First-principles data

Crystal, Theory, Remark, Transition-state energy relative to the adsorbed reactant [eV]
decomposition of surface-bound CHCHCHCHC to surface-bound CCHCHCHC and hydrogen adatom on Ru(0001), optB88-vdW//rev-vdW-DF2, the same calculation in rev-vdW-DF2 missed its lab check, 0.17
reaction MoH2(Cp)* → MoH(Cp)* + H* on Mo(111), r²SCAN+rVV10//rev-vdW-DF2, the same calculation in rev-vdW-DF2 missed its lab check, 0.14